DFT results

Sn₂InAu in P4mm | DFT-HSE06 (remark: doubtful: it relaxed to a cell whose proportions differ from the given one's by over 8%; without LO-TO splitting) | ω_max(Γ) 108 1/cm
Ba2AuP in Fm-3m, -0.75% biaxial strain in the (111) plane | DFT-PBEsol (remark: without LO-TO splitting) | ω_max(Γ) 152 1/cm